Simulation summary

According to r2SCAN meta-GGA, an O atom (bonded to 2 In and 1 Zn; 3.20 Å from the defect) at an O vacancy (charge +2; the missing O was bonded to 2 In, 1 Ga and 1 Zn; nearest metals Zn at 2.5 Å, In at 2.5 Å, Ga at 2.7 Å, In at 2.8 Å and Zn at 3.1 Å) in glassy InGaZnO4 (remark: not checked against measurements; a learned potential made the glass; without the cell's charged background, about 0.2 eV higher per unit of positive charge; with the core hole its sign may differ) has an O 1s XPS binding energy shift (initial-state approximation) referenced to the mean of all O sites in the defect-free film of -0.20 eV and a ΔE_B(O 1s, initial state) with respect to the same site in the defect-free cell of 0.08 eV.